DFT results

Task: estimate the RPBE//r2SCAN+rVV10 result for an inhibitor layer of CF3C2H4SH (bound by CF3C2H4SH → C3H4SF3* + ½ H2) on pristine TiN(100) (in-plane cell area 1.78 nm²) (remark: r2SCAN+rVV10 missed its lab check on layers' densities and losses; its electronic state is in doubt; the full layer is bonded otherwise than a lone molecule).
Answer: saturation coverage (until sites run out or further molecules gain over 0.7 eV less than the first) 4.5 molecules per nm²

Task: estimate the r2SCAN+rVV10 result for an inhibitor layer of (dimethylamino)trimethylsilane (bound by SiMe3(NMe2) + H* → SiC3H9* + C2H7N) on hydroxylated monoclinic HfO₂(1̄11) slab with a terminal OH density of 2.3 nm⁻² and a bridging OH density of 2.3 nm⁻² (in-plane cell area 1.31 nm²) (remark: this method missed its lab check on layers' densities and losses).
Answer: saturation coverage (until sites run out or further molecules gain over 0.5 eV less than the first) 3.1 molecules per nm²